Calculated properties

Task: estimate the r²SCAN result for Y3Mg2Sb3O14 (R-3m).
Answer: m*_DOS (electrons) 0.42 m_0, CB effective density of states at 300 K 6.8e+18 cm⁻³, energy difference between the first and second conduction bands 1.63 eV, effective mass (holes) 2.1 m_0, valence-band density-of-states effective mass 7.8 m_0 and effective DOS Nv (T = 300 K) 5.4e+20 cm⁻³

Q: What does r²SCAN give for AgZn2MnS4 (I-42m)?
A: The average Bader volume of Ag is 21.0 Å^3, the average Bader volume of Zn is 13.1 Å^3, the average Bader volume of Mn is 13.1 Å^3 and the average Bader volume of S is 26.1 Å^3.